First-principles data

compound  space group  system  method  result
InGa₃As₄  Amm2, #38  +1.5% biaxial strain in the (001) plane  r2SCAN  ΔE vs. the undeformed cell 3.488 meV/atom; half-trace of the in-plane stress tensor (compression negative) 1.573 GPa
TlInN₂  Cm, #8  +1.5% shear strain between [001] and [010]  PBEsol  ΔE vs. the undeformed cell 0.471 meV/atom; shear stress τ 0.666 GPa
Cd₅ZnO₆  P3̄m1, #164  +4.5% biaxial strain in the (0001) plane  PBE+D4  ΔE vs. the undeformed cell 29.62 meV/atom; half-trace of the in-plane stress tensor (compression negative) 8.008 GPa
TaNbMo₂  P2/m, #10  +2.4% uniaxial strain along [100]  PET-MAD-S 1.6 (machine-learned potential)  ΔE vs. the undeformed cell 3.807 meV/atom; applied uniaxial stress (σ > 0 for tension) 2.903 GPa